When an N dangling bond (backed by three Ga) near the interface of Si3N4 on the polar faces of GaN (0.9 Å into the GaN from interface 2, the N face, (000-1), of GaN against Si3N4, total charge 0, reaction: N• + H2 → N-H + H) is calculated with RPBE + transition-state theory with a kT/h prefactor (remark: one path at one site in one model; the released atom ends up bonded, not free; an end point may not be fully relaxed; not checked against measurements), the log10(kf/s⁻¹) with zero-point energy correction at 125 °C is 10.8, the log10(kf/s⁻¹) with zero-point energy correction at 400 °C is 11.9, the zero-point-corrected log10 of the reverse reaction rate in s⁻¹ at 125 °C is 4.2 and the zero-point-corrected log10 of the reverse reaction rate in s⁻¹ at 400 °C is 8.0.